DFT results

[HSE06] Os1 V2 [P-3m1] (remark: without LO-TO splitting): highest phonon wavenumber at q = 0 (without LO–TO splitting) = 316 1/cm
[PBEsol] ordered Mg0.5Cd0.5S [P3m1] (remark: without LO-TO splitting): highest phonon wavenumber at q = 0 (without LO–TO splitting) = 327 1/cm
[r2SCAN] Al1 O6 Sr2 V1 [Fm-3m] (remark: without LO-TO splitting): highest phonon wavenumber at q = 0 (without LO–TO splitting) = 813 1/cm
[PBEsol] LiSr2PO [P4/mmm] (remark: without LO-TO splitting): highest phonon wavenumber at q = 0 (without LO–TO splitting) = 397 1/cm